[hybrid DFT (HSE06)] 4H-SiC, Hf_{C} defect, 2b site, CN = 4 (Si), d_avg = 1.88 Å (remark: spin-orbit coupling matters here, and is left out; less sure for a partly filled d or f shell; a charge may not be stable; the host's gap may be too narrow): transition level above valence band (+3/+2) = 0.18 eV, transition level below conduction band (+3/+2) = 2.95 eV
[DFT (r2SCAN)] ZnGaInO4 [P2/m], Mn_{Ga} defect, cation-ordered supercell, global-minimum configuration found per charge state (remark: one charge would lose its carrier to a band; not checked against measurements): transition level above valence band (0/-1) = 2.33 eV, pressure coefficient of the transition level's height above the valence band (0/-1) = 24 meV/GPa, pressure coefficient of the transition level's depth below the conduction band (0/-1) = -4 meV/GPa
[DD-r2SCAN] monoclinic HfO2, Mo_{Hf} defect, total spin moment of 2 μB in the -2 charge state and 1 μB in the -3 charge state (remark: one charge is never the lowest (negative U)): transition level above valence band (-2/-3) = 6.27 eV, transition level below conduction band (-2/-3) = 0.31 eV
[r2SCAN+rVV10 with HSE06 band edges] GeAsSe [Pnna], O on Se's site (remark: a charge may not be stable): transition level above valence band (0/-2) = 2.17 eV, transition level below conduction band (0/-2) = 0.10 eV